Simulation summary

K2CeSb2S6 [C2/m] / r²SCAN+rVV10 / nearest neighbours (Ce–S) 2.71 Å / nearest neighbours (Sb–S) 2.71 Å / nearest neighbours (K–S) 3.18 Å
Mn₂GdGe₂ [I4/mmm, #139] / r2SCAN meta-GGA / nearest neighbours (Mn–Ge) 2.52 Å / nearest neighbours (Gd–Ge) 3.15 Å
Ni₂Co [Cm, #8] / r2SCAN meta-GGA / nearest neighbours (Co–Co) 2.45 Å / nearest neighbours (Co–Ni) 2.45 Å / nearest neighbours (Ni–Ni) 2.45 Å
SnRb₂Cl₆ [Fm3̄m, #225] / r²SCAN+rVV10 / nearest neighbours (Sn–Cl) 2.44 Å / nearest neighbours (Rb–Cl) 3.54 Å